DFT results

clean molybdenum (110) surface, reaction Mo(NMe2)4 → Mo(NMe2)3* + NMe2* (Mo(NMe2)4 = tetrakis(dimethylamido)molybdenum) at a full inhibitor layer of bis(dimethylamino)dimethylsilane (bound by SiMe2(NMe2)2 → SiC6H17N2* + ½ H2; 2.0 per nm²), A = 1.54 nm² per cell by r²SCAN+rVV10 (remark: an unconfirmed saddle; its electronic state is in doubt; the inhibitors move aside, over an unknown barrier) => TS Mo···N distance, shorter reacting contact 2.11 Å, longer reacting Mo-N distance at the transition state 3.18 Å
amorphous SiO2 with 4.1 OH per nm², reaction O-H* + HfCp(NMe2)3 → O-Hf(C5H5)(NMe2)2* + HNMe2 (HfCp(NMe2)3 = (cyclopentadienyl)tris(dimethylamido)hafnium) at a full inhibitor layer of butyl(dimethylamino)dimethylsilane (bound by SiMe2(nBu)(NMe2) + H* → SiC6H15* + C2H7N; 2.1 per nm²), less one molecule per cell,, 1.45 nm² cell, gas at 10 Pa by transition-state theory on rev-vdW-DF2//r²SCAN+rVV10 (remark: not checked against measurements; an unconfirmed saddle; one patch of a glass that a learned potential made; the slab has a lower form; with estimated vibrations) => log10 of the net rate per site in s⁻¹ at 150 °C, ignoring competing reactions 4.1, log10 of the net rate per site in s⁻¹ at 250 °C, ignoring competing reactions 3.8, log10 of the net rate per site in s⁻¹ at 350 °C, ignoring competing reactions 2.9